Simulation summary

compound; case; theory; remark; nonlocal dispersion term of the adsorption energy [eV]; zero-point energy change on adsorption [eV]; highest harmonic wavenumber of the adsorbate [cm-1]
NO adsorbed on fluorinated bixbyite In2O3(111) with 3.4 bridging F per nm²; coverage 0.56 per nm², intact; r²SCAN+rVV10; "a self-trapped state could be lower; the gap nearly closes, so it's sensitive to the cell and method; a bond of the surface opens"; -0.18; 0.10; 1322